crystal; symmetry; system; theory; remark; result
Cu; Fm-3m; P-S pair (P on Cu's site and S on Cu's site), 108-site supercell, 3.69 Å apart, on lattice sites 3.57 Å apart, sharing 4 host neighbours; RPBE on rescaled r2SCAN geometries; the same calculation in r2SCAN missed its lab check on indium's pairs in Cu and Ag; binding energy (positive if they attract) 0.077 eV
one Na atom on free-standing monolayer 1H-WSe2 with two neighbouring empty Se columns; -; -; RPBE on r2SCAN+rVV10 geometries; the same calculation in r2SCAN+rVV10 missed its lab check; "binding energy (at its deepest site, against the free atom, positive if bound) 1.72 eV; energy relative to the free atom (at the transition state for passing through) 0.02 eV; energy relative to an adatom on the pristine sheet (at its deepest site) -1.55 eV; energy relative to an adatom on the pristine sheet (at the transition state for passing through) 0.19 eV"